Calculated properties

[RPBE + harmonic transition-state theory on rescaled r2SCAN geometries and vibrations] hexagonal osmium (P63/mmc), O diffusing interstitially, fastest diffusion direction [001], 1 bar O2, dilute limit assumed, compound formation neglected (remark: the same calculation in r2SCAN missed its lab check on diffusivities; reaching this path from the most stable site may cost more): log10 of the permeability in atoms/(m s) (100 °C) = -41.2, log10 of the permeability in atoms/(m s) (400 °C) = -15.1, log10 of the permeability in atoms/(m s) (800 °C) = -2.9
[PBE0-D3(BJ)//ωB97X-D3(BJ)] electron-induced loss of a singly charged hydrogen cation from gas-phase Co(O)H leaving neutral CoO and 2 free electrons (remark: not checked against measurements): thermochemical threshold energy at 0 K = 16.10 eV
[r2SCAN+rVV10] Ru(EtCp)2 adsorbed on bare Ni(111), associative (non-dissociative) adsorption at 1.20 nm⁻² (remark: partly dissociated, with a bond stretched by over 18%): net Bader charge on the adsorbate = -0.34 e, work function change on adsorption = -1.62 eV, magnitude of the adsorbate's Hirshfeld spin moment = 0.05 μB
[transition-state theory on rev-vdW-DF2//r2SCAN+rVV10] amorphous SiO2 with 4.1 OH per 100 Å² of surface, (1,3-cyclohexadiene)(p-cymene)ruthenium adsorbed on a full inhibitor layer of acetic acid (bound by AcOH + OH* → C2H3O2* + H2O; 3.4 per nm²), 1.45 nm² supercell (remark: not checked against measurements; one patch of a glass that a learned potential made; the slab has a lower form; with estimated vibrations): Arrhenius activation energy of molecular desorption (250 °C) = 0.65 eV, log10 of the rate constant of molecular desorption in s⁻¹ (150 °C) = 11.2, log10 of the rate constant of molecular desorption in s⁻¹ (250 °C) = 12.7
[r2SCAN+rVV10] Ge(111) capped by a monolayer of Cl, one on each topmost Ge, etch step (*Ge)3GeCl + Cl(g) → (*Ge)2GeCl2 + *Ge• (Cl• breaking the Ge-Ge back bond), 1.25 nm² surface cell (remark: its electronic state is in doubt; the saddle may be that of another motion; without the halogen atom's spin-orbit coupling): zero-point correction to the transition-state energy (relative to the separated reactants) = -0.02 eV
[r2SCAN] low-density amorphous InGaZnO4 (4.75 g/cm³), O atom (bonded to 3 In at 2.05 to 2.12 Å), non-defective cell, melt-quench realization 8 (remark: such values missed their lab check; a learned potential made the glass): quadrupole coupling C_Q of ¹⁷O = 4.48 MHz, field-gradient asymmetry η = 0.62
[ωB97X-D3(BJ)] gaseous MoCl5(NHMe2)⁻, triplet, anion of: pentachloro(dimethylamine)molybdenum: Hirshfeld charge on the Mo atom = 0.53 e, least positive Hirshfeld charge on one Cl atom = -0.36 e, most positive Hirshfeld charge on one Cl atom = -0.27 e, Hirshfeld charge on the dimethylamine ligand = 0.04 e, Hirshfeld spin population on the Mo atom = 1.64, lowest Hirshfeld spin population on one Cl atom = 0.04
[CCSD(T)//ωB97X-D3(BJ)] abstraction RhCl3(g) + H(g) → RhCl2(g) + HCl(g) (remark: the same calculation in ωB97M-V missed its lab check on activation energies; a ground state's spin is unsure; its basis overbinds saddles with such heavy atoms, so the barrier is probably too low): activation enthalpy at 298 K (from separated reactants, quartet path) = -175.5 kJ/mol